DFT results

Calculations on Y2WIr3 (P63/mmc, no. 194) with r²SCAN yield a bulk elastic modulus of 203 GPa.

Calculations on Mg3AgGa (C2/m, no. 12) with r²SCAN yield a lightness in the CIE L*a*b* color space of 92, an a* of 0.00, a CIELAB b* (+ yellow, − blue) of -1 and a CIELAB chroma C* of 1.